Computed values

(101) surface of α-cristobalite SiO2 with a single-silanol density of 4.9 nm⁻², Fe atom (in C5H5FeO3; bonded to 3 C, and to 2 O of the surface) of the adsorbed product of the step O-Fe(C5H5)* + O3 → O-Fe(C5H5O3)* (earlier: FeCp2 binds at O-H and loses Cp as CpH), 0.61 nm⁻² coverage by HSE06 ΔSCF on r2SCAN+rVV10 geometries (remark: its lab check passed, but had no case like this; its calibration, in a metal, may not carry over; the product may have lower forms; less sure, as electrons probably drifted into a level that the hole pulls down; about the mean of a spin-split line; less sure for a transition metal in a compound) -> BE(Fe 2p3/2) relative to E_vac of the surface prior to adsorption (single-line experimental calibration) 714.62 eV